First-principles data

When substitutional Au on the Pd site in Al₃Pd₂IrY₃ in P31m, trigonal (1 in 6) is calculated with DFT (r2SCAN), the lattice constant a is 7.042 Å, the length of lattice vector c is 4.151 Å, the mean dopant-site bond length (CN = 9) is 2.935 Å and the change in cell volume per atom is 0.609 %.

We ran DFT (r2SCAN) on substitutional As on the Sn site in antifluorite dicalcium stannide (1 in 8) and found that its lattice constant a is 7.476 Å, its mean dopant-site bond length (CN = 8) is 3.216 Å and its change in cell volume per atom is -2.668 %.

When the (001) surface of lithium hexafluorophosphate in Fm3̄m, cubic (14.6 Å film) is calculated with r²SCAN+D4, the γ_surf is 0.2 J m-2.

When GeSbSe₃ in R3̄, rhombohedral is calculated with TASK, the reciprocal of the direction-averaged inverse hole effective mass is 0.578 m_0.

When caesium tetrafluoroborate in Pnma, orthorhombic is calculated with hybrid DFT (HSE06), the calculated bandgap is 9.8 eV.

We ran r²SCAN+D4 on 4H-cadmium bromide and found that its electron effective mass is 0.30 m_0.

We ran HSE06@PBE on a sheet of AgP2BiSe6 in R-3 (1 layer) (remark: doubtful) and found that its electron affinity χ is 3.7 eV.

When BiSnBa₂O₆ in Fm3̄m, cubic is calculated with DFT (LDA), the DOS within ~0.4 eV of EF is 0.108 states/eV per atom.